Calculated properties

| formula | system | theory | remark | electron barrier height for polarization directed toward the interface [eV] |
|---|---|---|---|---|
| MFM capacitor at V = 0 (film: Pca21 Hf0.5Zr0.5O2 (001), both electrodes: TiN (111) with Ti termination) | 8 cation planes thick, ordered alloy, rock-salt TiN strained to fit the film, abrupt single-domain model, polarization counted from cubic fluorite, with 1/2 O removed for each outermost cation at its top interface, polarized away from the top interface | RPBE on r2SCAN+rVV10 geometries | the same calculation in HSE06 missed its lab check; the film became distorted at an interface | 0.35 |